First-principles data

S at the Σ11 (113)[1-10] symmetric tilt grain boundary in bcc Mo, 1.01 solute atoms per nm²; RPBE (remark: the same calculation in r2SCAN missed its lab check); segregation energy from its most stable site in bulk Mo (negative if bound) (most stable site): -2.45 eV
Sn diffusion along the coincidence interface of Mo(001) with TiN(001), matched at 8:9 surface cells, rotated by 45°, TiN strained by -0.7% and -0.7%; DFT (PBEsol) (remark: the same calculation in r2SCAN missed its lab check; an idealized interface); segregation energy from its most stable site in bulk Mo (negative if bound): -1.29 eV
interphase-boundary diffusion of N along the coincidence-matched Mo(110)/Ti(0001) interface, near-coincidence match 15:14, rotated through 0.4°, Ti layer strained in plane by 1.4% and -0.6%; RPBE (remark: the same calculation in r2SCAN missed its lab check; an idealized interface; metastable, as the host can rebuild around the defect; may depend on the cell's width; some host atoms leave their sites in the lowest form; the defect probably lies lower away from the interface; a lower structure of the clean boundary exists); segregation energy from its most stable site in bulk Mo (negative if bound): -3.49 eV
Zn diffusion along the coincidence interface of Mo(110) with β-Si3N4(0001), matched at 15:2 surface cells, rotated by 19.5°, Si3N4 strained by 3.6% and 1.5%; DFT (PBEsol) (remark: the same calculation in r2SCAN missed its lab check; an idealized interface); segregation energy from its most stable site in bulk Mo (negative if bound): -0.70 eV